At the PBE0-D3(BJ) level, the gas-phase reaction PMe → P + Me shows a r(P-C), leaving ligand, reactant geometry of 1.833 Å, a total bond order to the leaving ligand (Wiberg-Mayer analysis) of 1.06, a relaxed force constant of the cleaved bond, before cleavage of 285 N/m, a Bader charge of the leaving ligand in the reactant of -0.49 e and a D<sub>e</sub> (frozen fragment geometries) of 323 kJ mol⁻¹.